DFT results

We ran r2SCAN+rVV10 on a film of Si3Ge(112) (P-4m2) [diamond structure (110)] on ZnS(110) (F-43m) (remark: not checked against measurements) and found that its conduction band step from the substrate to the film is -0.54 eV.
When a film of Sr3Sn2O7(100) (Cmcm) on PdSe2(001) (Pbca) is calculated with r2SCAN+rVV10 with HSE06 band edges (remark: this method missed its lab check), the conduction band step from the substrate to the film is 1.96 eV.
When a film of TiO2(112) (I4_1/amd) on Bi4Ge3O12(100) (I-43d) is calculated with r2SCAN+rVV10 with HSE06 band edges (remark: this method missed its lab check), the conduction band step from the substrate to the film is -1.01 eV.
We ran r2SCAN+rVV10 with HSE06 band edges on a film of SrO2(001) (I4/mmm) on GeSb2Te4(0001) (R-3m) (remark: this method missed its lab check) and found that its conduction band step from the substrate to the film is 2.98 eV.
When a film of La2O3(0001) (P-3m1) on Bi2Te2S(0001) (R-3m) is calculated with r2SCAN+rVV10 with HSE06 band edges (remark: this method missed its lab check), the conduction band step from the substrate to the film is 3.60 eV.
When a film of Bi2GeO5(110) (Cmc2_1) on LaAsTe(100) (Pnma) is calculated with r2SCAN+rVV10 with HSE06 band edges (remark: this method missed its lab check), the conduction band step from the substrate to the film is 0.11 eV.
We ran r2SCAN+rVV10 with HSE06 band edges on a film of Ba4As2O(001) (I4/mmm) on BiVO4(010) (C2/c) (remark: this method missed its lab check) and found that its conduction band step from the substrate to the film is 0.64 eV.
When a film of Bi2In4S9(001) (P2_1/m) on Sc2Se3(001) (Fddd) is calculated with r2SCAN+rVV10 with HSE06 band edges (remark: this method missed its lab check), the conduction band step from the substrate to the film is 0.20 eV.
When F-43m InSb(110) on Pnma MoO3(100) is calculated with r2SCAN+rVV10 with HSE06 band edges (remark: this method missed its lab check), the conduction band step from the substrate to the film is -0.15 eV.
We ran r2SCAN+rVV10 with HSE06 band edges on a film of MoS2(0001) (R3m) on GeSb2Te4(0001) (R-3m) (remark: this method missed its lab check) and found that its conduction band step from the substrate to the film is 0.28 eV.
We ran r2SCAN+rVV10 with HSE06 band edges on a film of PbBr2(100) (Pnma) on MgTa2O6(100) (P4_2/mnm) (remark: this method missed its lab check) and found that its conduction band step from the substrate to the film is 0.27 eV.
When a film of ErNiSb(110) (F-43m) on BiAlO3(11-20) (R3c) is calculated with r2SCAN+rVV10 with HSE06 band edges (remark: 4f levels left out), the conduction band step from the substrate to the film is -0.39 eV.